Formula; Case; Method; Remark; a_iso for ⁶⁹Ga [MHz]; Smallest-magnitude principal value of the ⁶⁹Ga hyperfine tensor [MHz]; Gallium-69 principal hyperfine parameter A of intermediate magnitude [MHz]; ⁶⁹Ga hyperfine tensor eigenvalue of greatest magnitude [MHz]
a-InGaZnO4; "Ga atom (neighbours O at 1.84, 1.84 and 1.87 Å; nearest metal Zn at 2.85 Å; 1.67 Å from the defect) with the most spin in its sphere at an O vacancy (charge +1; the missing O was bonded to 1 In, 1 Ga and 1 Zn; nearest metals Ga at 1.7 Å, Zn at 2.1 Å, In at 2.2 Å, Zn at 2.8 Å and Zn at 3.0 Å)"; LAK on r2SCAN geometries; "not checked against measurements; a learned potential made the glass; the isotropic part lacks core polarization; this form is never the stable one in HSE06"; 1684; 1612; 1613; 1827
a-Ga2O3; "Ga atom (neighbours O at 1.82, 1.92, 1.94 and 1.95 Å; H at 1.77 Å; nearest metal Ga at 3.10 Å; 1.77 Å from the defect) at interstitial H (charge 0; as H on metal; nearest metals Ga at 1.8 Å, Ga at 2.3 Å, Ga at 2.7 Å, Ga at 3.0 Å and Ga at 3.0 Å)"; HSE06 on r2SCAN geometries; "a learned potential made the glass; this method's Ga and In couplings were 30 to 70% too small in two measured radicals; the isotropic part lacks core polarization; this form is never the stable one in HSE06"; -106; -78.0; -119; -122
amorphous Ga-Zn oxide (Ga:Zn = 5:1); "Ga atom (neighbours O at 1.82, 1.83 and 1.84 Å; nearest metal Ga at 2.80 Å; 1.68 Å from the defect) at an O vacancy holding one H (charge 0; as H on metal; the missing O was bonded to 2 Ga and 1 Zn; nearest metals Ga at 1.7 Å, Ga at 1.8 Å, Zn at 2.4 Å, Ga at 2.9 Å and Ga at 3.1 Å)"; HSE06 on r2SCAN geometries; "not checked against measurements; a learned potential made the glass; this method's Ga and In couplings were 30 to 70% too small in two measured radicals; the isotropic part lacks core polarization; this form is never the stable one in HSE06"; 531; 475; 480; 637
amorphous In-Ga-O with In:Ga = 1:5; "Ga atom (neighbours O at 1.86, 1.86, 1.89 and 1.89 Å; H at 2.07 Å; nearest metal In at 2.98 Å; 2.07 Å from the defect) at interstitial H (charge 0; as H on metal; nearest metals Ga at 2.1 Å, Ga at 2.1 Å, Ga at 2.6 Å, Ga at 3.0 Å and Ga at 3.1 Å)"; r²SCAN; "a learned potential made the glass; this method's Ga and In couplings were 30 to 70% too small in two measured radicals; the isotropic part lacks core polarization; this form is never the stable one in HSE06"; -138; -128; -142; -144